With r2SCAN molecular dynamics, we obtain for one impact of a neutral 25 eV Ar atom on bare anatase TiO2(101) (normally incident, aim offset 0.1 Å from the highest Ti atom, line passing O (at the top) at 1.58 Å and Ti (0.9 Å below the top) at 0.10 Å, slab 0 K, depth origin at the host's highest atom, increasing downward, negative above) (remark: one trajectory, not a mean) a projectile depth d(t = 1.2 fs) of -3.37 Å, a projectile depth d(t = 7.1 fs) of -2.72 Å, a projectile depth d(t = 13 fs) of -2.07 Å, a projectile depth d(t = 18.9 fs) of -1.43 Å, a projectile depth d(t = 26.3 fs) of -0.72 Å and a projectile depth d(t = 29 fs) of -0.56 Å.